DFT results

[rev-vdW-DF2 on r²SCAN+rVV10 geometries] one Ir atom on a free-standing 1H-MoS2 sheet with an O impurity on one S site of the upper surface (remark: not checked against measurements): barrier to pass through the sheet from where it lands (from above) = 2.30 eV, barrier to pass through the sheet from where it lands (from below) = 2.85 eV